First-principles data

With HSE06 on r2SCAN+rVV10 geometries, we obtain for (Zn, Si)-codoped w-AlN with Zn on 8.33% and Si on 8.33% of cation sites (+3% biaxially strained (0001) film, disorder represented by a single Al40Zn4Si4N48 SQS, concerted polarization flip through the flat-layered hexagonal structure) (remark: not checked against measurements) a ferroelectric switching energy barrier of 249.5 meV per formula unit.
Calculations on the polar Pca2₁ phase of ZrO2 with 3.12 cat.% Ga and 3.12 cat.% Nb (cell relaxed to zero stress, single Zr30GaNbO64 SQS, all units switched together through Pbcm, oxygen penetrating the cation planes) with DFT-PBEsol (remark: not checked against measurements) yield a ferroelectric switching energy barrier of 129.9 meV per formula unit, an energy of the switched state referenced to the as-built state, dopants staying on the same sites of -0.8 meV per formula unit and a Ps = ΔP/2 along the c axis of 69.0 μC/cm2.
Calculations on wurtzite AlN with 8.33% Lu on the cation sublattice (-1% biaxially strained (0001) film, disorder represented by a single Al44Lu4N48 SQS, concerted polarization flip through the flat-layered hexagonal structure) with HSE06 on r2SCAN+rVV10 geometries (remark: not checked against measurements) yield a ferroelectric switching energy barrier of 481.3 meV per formula unit.
With DFT-PBEsol, we obtain for wurtzite AlN:B with 16.7% cation substitution and B columns running along the c axis (stress-free conditions, Al40B8N48 computational cell, 48 formula units reversing polarization by the lowest-barrier unconstrained path located) (remark: not checked against measurements) a ferroelectric switching energy barrier of 87.5 meV per formula unit.
With HSE06 on r2SCAN+rVV10 geometries, we obtain for polar Pca2₁ Hf0.5Zr0.5O2 containing La on 6.25% of cation sites together with compensating O-site vacancies on 1.56% of O sites ((001) thin film, in-plane biaxial strain -3%, one Hf15Zr15La2O63 quasirandom supercell, homogeneous ferroelectric switching along the polar/spacer layer-exchange path) (remark: not checked against measurements) a ferroelectric switching energy barrier of 60.9 meV per formula unit.
Calculations on wurtzite AlN with 25% Sc on the cation sublattice ((0001) layer, +3% biaxial strain, one quasi-random Al36Sc12N48 structure, lowest polarization-inversion path found with no constraint on the path, 48 formula units) with DFT (LDA) (remark: not checked against measurements) yield a ferroelectric switching energy barrier of 48.8 meV per formula unit.
With r2SCAN+rVV10, we obtain for wurtzite AlN with Sc on 41.7% of the cation sites ((0001) film at +3% biaxial strain, one quasi-random Al28Sc20N48 cell, uniform polarization reversal through the layered hexagonal structure) (remark: not checked against measurements) a ferroelectric switching energy barrier of 29.5 meV per formula unit and an energy of the switched state referenced to the as-built state, dopants staying on the same sites of -1.4 meV per formula unit.
Calculations on polar orthorhombic (Pca21) Hf0.5Zr0.5O2 with Ce on 6.25% of the cation sites ((001) layer, -2% biaxial strain, one quasi-random Hf15Zr15Ce2O64 structure, lowest polarization-inversion path found with no constraint on the path, 32 formula units) with DFT-r2SCAN (remark: not checked against measurements) yield a ferroelectric switching energy barrier of 33.5 meV per formula unit.